the study of a defect in HSE06 (with r2SCAN's lattice and size correction) run on Ga2MoO6 [P42/mnm], interstitial Co finished: ionisation energy of the defect's deepest level with respect to the nearer band edge (HSE06) = 0.87 eV
the study of a defect in HSE06 (on r2SCAN's structures) run on Rb₂U₃O₈(TeO₃)₂ [No. 2], F incorporated on the O sublattice (FO) finished: ionisation energy of the defect's deepest level with respect to the nearer band edge (HSE06) = 0.55 eV, E_C − E_D of the dopant (HSE06) = 0.55 eV
the study of a defect in HSE06 (with r2SCAN's lattice and size correction) run on CeNBr [No. 129], Al in an interstitial position (Alᵢ) finished: ionisation energy of the defect's deepest level with respect to the nearer band edge (HSE06) = 0.95 eV
the study of a defect in HSE06 (with r2SCAN's lattice and size correction) run on cubic SrTiO₃, Co in an interstitial position (Coᵢ) finished: ionisation energy of the defect's deepest level with respect to the nearer band edge (HSE06) = 1.38 eV
a hydrogen-like model (on r2SCAN's band mass) run on cubic Rb₂Te, I incorporated on the Te sublattice (ITe) (remark: a hydrogen-like estimate) finished: ionisation energy of the defect's deepest level with respect to the nearer band edge (HSE06) = 0.14 eV, E_C − E_D of the dopant (HSE06) = 0.14 eV
a hydrogen-like model (on r2SCAN+rVV10's band mass) run on Ca₃MgTe₄ [No. 123], I incorporated on the Te sublattice (ITe) (remark: a hydrogen-like estimate) finished: ionisation energy of the defect's deepest level with respect to the nearer band edge (HSE06) = 0.00 eV, E_C − E_D of the dopant (HSE06) = 0.00 eV
the study of a defect in HSE06 (with r2SCAN's lattice and size correction) run on Ba₃V₄O₁₃ [No. 15], Mo incorporated on the vanadium sublattice (Mo_V) finished: ionisation energy of the defect's deepest level with respect to the nearer band edge (HSE06) = 1.41 eV, E_C − E_D of the dopant (HSE06) = 1.41 eV
the study of a defect in HSE06 (with r2SCAN's lattice and size correction) run on orthorhombic BaTiO₃, Ni in an interstitial position (Niᵢ) finished: ionisation energy of the defect's deepest level with respect to the nearer band edge (HSE06) = 1.12 eV
a hydrogen-like model (on r2SCAN's band mass) run on ordered ZnTe₀.₅Se₀.₅ [No. 160], Cl incorporated on the Se sublattice (ClSe) (remark: a hydrogen-like estimate) finished: ionisation energy of the defect's deepest level with respect to the nearer band edge (HSE06) = 0.02 eV, chlorine donor binding energy below the conduction band edge with the HSE06 hybrid functional = 0.02 eV
a hydrogen-like model (on r2SCAN+rVV10's band mass) run on zinc-blende InAs [F-43m], S on As's site (remark: a hydrogen-like estimate) finished: ionisation energy of the defect's deepest level with respect to the nearer band edge (HSE06) = 0.00 eV, sulfur donor binding energy below the conduction band edge with the HSE06 hybrid functional = 0.00 eV
the study of a defect in HSE06 (with r2SCAN's lattice and size correction) run on Bi2O2S [Pnnm], Zr on Bi's site finished: ionisation energy of the defect's deepest level with respect to the nearer band edge (HSE06) = 0.41 eV
a hydrogen-like model (on r2SCAN's band mass) run on Ga₂₇As₂₆N [No. 1], S incorporated on the As sublattice (SAs) (remark: a hydrogen-like estimate) finished: ionisation energy of the defect's deepest level with respect to the nearer band edge (HSE06) = 0.01 eV, sulfur donor binding energy below the conduction band edge with the HSE06 hybrid functional = 0.01 eV
a hydrogen-like model (on r2SCAN's band mass) run on ordered Cd₀.₅Zn₀.₅SnAs₂ [No. 82], Al incorporated on the Zn sublattice (AlZn) (remark: a hydrogen-like estimate) finished: ionisation energy of the defect's deepest level with respect to the nearer band edge (HSE06) = 0.00 eV, aluminum donor binding energy below the conduction band edge with the HSE06 hybrid functional = 0.00 eV
a hydrogen-like model (on r2SCAN+rVV10's band mass) run on Ga₂BiP [No. 122], S incorporated on the P sublattice (SP) (remark: a hydrogen-like estimate) finished: ionisation energy of the defect's deepest level with respect to the nearer band edge (HSE06) = 0.00 eV, sulfur donor binding energy below the conduction band edge with the HSE06 hybrid functional = 0.00 eV
the study of a defect in HSE06 (with r2SCAN+rVV10's lattice and size correction) run on InSiTe₃ [No. 162], native In interstitial (Inᵢ) finished: ionisation energy of the defect's deepest level with respect to the nearer band edge (HSE06) = 0.44 eV
the study of a defect in HSE06 (with r2SCAN+rVV10's lattice and size correction) run on Bi₂O₂(TeO₃) [No. 39], Mo incorporated on the Bi sublattice (MoBi) finished: ionisation energy of the defect's deepest level with respect to the nearer band edge (HSE06) = 1.31 eV
the study of a defect in HSE06 (with r2SCAN's lattice and size correction) run on monoclinic SrNb₂O₆, Mg in an interstitial position (Mgᵢ) finished: ionisation energy of the defect's deepest level with respect to the nearer band edge (HSE06) = 0.42 eV
the study of a defect in HSE06 (with r2SCAN's lattice and size correction) run on YTa₃N₆ [No. 11], Mo incorporated on the Y sublattice (MoY) finished: ionisation energy of the defect's deepest level with respect to the nearer band edge (HSE06) = 0.14 eV
a hydrogen-like model (on r2SCAN+rVV10's band mass) run on CdInPS [R3m], Se on P's site (remark: a hydrogen-like estimate) finished: ionisation energy of the defect's deepest level with respect to the nearer band edge (HSE06) = 0.01 eV, selenium donor binding energy below the conduction band edge with the HSE06 hybrid functional = 0.01 eV
a hydrogen-like model (on r2SCAN's band mass) run on Sn3GeO8 [Immm], P on Sn's site (remark: a hydrogen-like estimate) finished: ionisation energy of the defect's deepest level with respect to the nearer band edge (HSE06) = 0.02 eV, phosphorus donor binding energy below the conduction band edge with the HSE06 hybrid functional = 0.02 eV
the study of a defect in HSE06 (with r2SCAN+rVV10's lattice and size correction) run on Ag2CdSiTeSe3 [Cm], interstitial Al finished: ionisation energy of the defect's deepest level with respect to the nearer band edge (HSE06) = 0.46 eV
the study of a defect in HSE06 (with r2SCAN's lattice and size correction) run on Zn₂Ti₃O₈ [No. 212], Co in an interstitial position (Coᵢ) finished: ionisation energy of the defect's deepest level with respect to the nearer band edge (HSE06) = 1.75 eV
the study of a defect in HSE06 (with r2SCAN's lattice and size correction) run on ordered LiTa₀.₅Nb₀.₅O₃ [No. 146], Mg in an interstitial position (Mgᵢ) finished: ionisation energy of the defect's deepest level with respect to the nearer band edge (HSE06) = 0.74 eV
the study of a defect in HSE06 (with r2SCAN+rVV10's lattice and size correction) run on Ba₃SbAs [No. 14], S incorporated on the As sublattice (SAs) finished: ionisation energy of the defect's deepest level with respect to the nearer band edge (HSE06) = 0.15 eV, sulfur donor binding energy below the conduction band edge with the HSE06 hybrid functional = 0.15 eV